Formula; Space group; System; Method; Remark; Result
Au2Zn2Al; Cmc21; -; DFT-HSE06; -; calculated electronic band gap 0.00 eV
BiSb2GaTe6; Cm; 2D form, 2 layers; r2SCAN+D3(BJ)-ATM; -; calculated minimum direct energy gap 0.560 eV
V5RhPt4; P4/mmm; -; r2SCAN+SOC; -; density of states within about 0.2 eV of the Fermi energy 0.719 states/eV per atom
CaBiS2Br; C2/m; (010) surface, 4.0 Å film; HSE12; -; electron affinity 3.25 eV
ordered AlP0.25As0.25Sb0.5; Amm2; neutral As-site vacancy, 48-atom cell; DFT-PBEsol; -; "average outward movement of the atoms coordinating the defect site -0.367 Å; displacement d_max of the most displaced host atom 0.536 Å"
NbSn2Se2S4; C2/m; -; r2SCAN+D3(BJ)-ATM; -; "density of states within about 0.4 eV of the Fermi energy 0.288 states/eV per atom; excess enthalpy over a mechanical mixture of C2/m NbSn2S6 and C2/m NbSn2Se6 10.14 meV per atom"
Ge2BiSb3Te8; Pm; -; rev-vdW-DF2; doubtful: the gap is so narrow that the bands may be inverted; average electron effective mass 0.09 m0
Ba2AuCuAs2; P-6m2; Ni substituting for Cu, 1 in 4; rev-vdW-DF2; -; density of states within about 0.4 eV of the Fermi energy 0.261 states/eV per atom